Calculated properties

DFT (PBEsol) gives NbSe2F (P4/mmm, no. 123) a formation energy of -1.1 eV atom⁻¹.

MACE-MPA-0 (machine-learned potential) gives Mo2RuCo (P4/mmm, no. 123) a formation energy of 0.1 eV atom⁻¹.

MACE-MPA-0 (machine-learned potential) predicts that Ga4As3P (P-43m) has a formation energy of -0.4 eV atom⁻¹.

PBE+U predicts that Na2Co3PdO6 (C2/m) has a formation energy of -1.3 eV atom⁻¹.

DFT (PBE) gives DyFeSn2 (Cmcm, no. 63) a formation energy of -0.3 eV atom⁻¹.

r2SCAN meta-GGA predicts that NbW3Ge2Si6 (Cm, no. 8) (remark: doubtful: it includes the strain energy of another functional's geometry) has a formation energy of -0.2 eV atom⁻¹.

PET-OMat-S (machine-learned potential) predicts that Ti3VWC5 (R3m, no. 160) has a formation energy of -0.6 eV atom⁻¹.

SevenNet-l3i5 (machine-learned potential) predicts that Ge3Si5 (Pm, no. 6) has a formation energy of 0.0 eV atom⁻¹.

r2SCAN meta-GGA gives cubic SrSnO3 (Pm-3m, no. 221) a formation energy of -2.5 eV atom⁻¹.

DFT (PBE) predicts that Hf4MnSb (P4/mcc, no. 124) has a formation energy of -0.3 eV atom⁻¹.

r2SCAN meta-GGA gives SrMg2Sb2 (P-3m1, no. 164) (remark: doubtful: it includes the strain energy of another functional's geometry) a formation energy of -0.9 eV atom⁻¹.

r2SCAN meta-GGA gives Ta3WC4 (C2/m) (C2/m order with 46% unlike pairs) (remark: doubtful: it includes the strain energy of another functional's geometry) a formation energy of -0.5 eV atom⁻¹.

DFT (PBE) predicts that CaScSi (P4/nmm, no. 129) (remark: doubtful: it includes the strain energy of another functional's geometry) has a formation energy of -0.5 eV atom⁻¹.

DFT (PBEsol) gives V2S5 (Cmmm, no. 65) (remark: doubtful: it includes the strain energy of another functional's geometry) a formation energy of -0.5 eV atom⁻¹.

DFT-LDA predicts that Mn3CoNi4 (Cmmm, no. 65) (remark: doubtful: it includes the strain energy of another functional's geometry) has a formation energy of 0.2 eV atom⁻¹.

PBE+D4 gives CsCu3S2 (C2/m) (remark: doubtful: it includes the strain energy of another functional's geometry) a formation energy of -0.5 eV atom⁻¹.